Simulation summary

| Formula | Case | Functional | Remark | E(pre-reaction complex) − E(empty glass) − E(free molecule) [eV] |
|---|---|---|---|---|
| OSG (SiCOH) with one methyl group per Si atom (modeled as Si22C22O33H66) | reaction Si-O + CH3OH → Si-OCH3 + H-O of one molecule with one Si-O bond, at one 1.62 Å bond picked as typical, with the attacked Si bonded to 3 O and 1 C, and the leaving O to 2 Si at an angle of 132° to the bond | r2SCAN on r2SCAN+rVV10 geometries | not checked against measurements; the glass is a bond-switching model | -0.24 |